* Y6Ge2AsS3 (C2/m): r²SCAN cell volume per atom 23 Å³/atom
* NbPd6In (P4/mmm): r²SCAN Drude plasma frequency 2.29 eV, vF,rms 4.66 ×10⁵ m/s, bulk resistivity × electron mean free path 49.2 ×10⁻¹⁶ Ω m², ωp,min 2.24 eV, largest intraband plasma frequency 2.39 eV, product of resistivity and electron mean free path along the most favourable axis 45.8 ×10⁻¹⁶ Ω m²
* AlMgY (P-62m, no. 189): r²SCAN average QTAIM charge of Y 1.46 e, average QTAIM charge of Mg 1.34 e, average QTAIM charge of Al -2.80 e
* calcium metasilicate (P2_1/m, no. 11): r²SCAN ratio of bulk to shear moduli (K/G) 2.31, longitudinal elastic wave velocity (vl) 7.15 km/s, transverse wave speed cT 3.75 km/s, mean acoustic wave velocity 4.19 km/s, Debye temperature θD 530 K, minimal lattice thermal conductivity (k_min) 1.5 W/(m·K) [experiment: CaSiO3 (wollastonite, P-1): longitudinal speed of sound = 7.48 km/s, transverse speed of sound = 4.26 km/s, Debye temperature = 594 K (from elastic constants)]
* Al2AuNi3 (P4/mmm, no. 123): r²SCAN elastic constant C11 209 GPa, elastic constant C12 164 GPa, elastic constant C13 166 GPa, elastic constant C33 207 GPa, elastic constant C44 115 GPa, elastic constant C66 109 GPa
* Br4Cl3Cs8H (R-3m, no. 166): r²SCAN+rVV10 mean Bader atomic volume of cesium 41.1 Å³, mean Bader atomic volume of hydrogen 26.1 Å³, mean Bader atomic volume of bromine 48.0 Å³, mean Bader atomic volume of chlorine 39.5 Å³
* CoNiS4 (P2/m, no. 10): r²SCAN+rVV10 Im ε_inter at ħω = 0.5 eV 21, Im ε_inter at ħω = 0.75 eV 25, Im ε_inter at ħω = 1 eV 25, Im ε_inter at ħω = 1.25 eV 26, Im ε_inter at ħω = 1.5 eV 23, Im ε_inter at ħω = 2 eV 21
* Mg3NbPt4 (P4/mmm): r²SCAN Nb 4d contribution to N(EF) in states per eV per Nb atom 1.02, Pt 5d contribution to N(EF) in states per eV per Pt atom 0.21